DFT results

At the r²SCAN level, BiScTeO6 (space group P-31c, trigonal) shows an E(VB) − E(VB−1) of 1.02 eV.
At the r²SCAN level, K4Mo5O15(SeO3)2·2H2O (space group C2, monoclinic) shows an E(VB) − E(VB−1) of 0.01 eV.
According to r²SCAN+rVV10, Sm(NO3)3·6H2O (space group P-1, triclinic) has an E(VB) − E(VB−1) of 0.00 eV.
At the r²SCAN+rVV10 level, Cs2RbTlI4 (space group P2/m, monoclinic) shows an E(VB) − E(VB−1) of 0.43 eV.